Computed values

Calculations on Ba2AgAuSb2 (P-6m2) with DFT (PBEsol) yield a lowest ω_opt(Γ) (< 0 if imaginary) of 46.40 1/cm.
With rMS-RPBEl, we obtain for cubic Cu-In compound Cu2In (Fd-3m) (remark: doubtful: the average over energy may be far from the value at the Fermi level itself, and can even change the other way) a near-Fermi-level density of states (DOS, window half-width ≈ 0.2 eV) of 0.232 states/eV per atom.
Calculations on rhombohedral NaScAg2Cl6 (sodium scandium silver chloride) (R3) (biaxially strained by +0.75% in the (0001) plane) with DD-RSH-CAM yield a calculated electronic band gap of 6.31 eV.
Calculations on orthorhombic Si2CSn (Fmm2) (biaxially strained by +3.6% in the (001) plane) with PBEsol0 (remark: doubtful) yield a calculated direct gap E_g,dir of 1.006 eV.
With r2SCAN+D3(BJ), we obtain for orthorhombic ordered ZnBr1.75Cl0.25 (Fmm2) a cell volume per atom of 27.8 Å^3/atom.
With DFT (PBEsol), we obtain for tetragonal CsLiMnTe2 (cesium lithium manganese telluride) (I-4m2) (biaxially strained by +1.6% in the (001) plane) (remark: not the ground state) a cell volume per atom of 31.5 Å^3/atom.
With LC-ωPBE+SOC, we obtain for rhombohedral ordered SnS0.25Se0.75 (R-3m) (-2.4% uniaxial deformation along [1-100]) (remark: doubtful: the cells may be in different spin or electronic states, so their differences needn't come from the stated change) a cell volume per atom of 26.1 Å^3/atom.
With HISS+SOC, we obtain for monoclinic Sr2ThAg2S5 (strontium thorium silver sulfide) (C2/m) a lowest ω_opt(Γ) (< 0 if imaginary) of 10.27 1/cm.
Calculations on rhombohedral TiSiC2 (R3m) with DFT (PBEsol) yield a low-frequency dielectric constant of 20.1.
With hybrid DFT (HSE06), we obtain for orthorhombic Ta-Au compound TaAu (Cmcm) (constrained to the TaPt lattice) a near-Fermi-level density of states (DOS, window half-width ≈ 0.2 eV) of 0.728 states/eV per atom and an average v_F of 4.209 10⁵ m/s.
Calculations on SnGeO4 (I41md) with r2SCAN+D3(BJ)-ATM yield a calculated electronic band gap of 1.96 eV.
Calculations on In4AlPSb4 (R3m) with HISS (remark: doubtful) yield a calculated direct gap E_g,dir of 0.358 eV.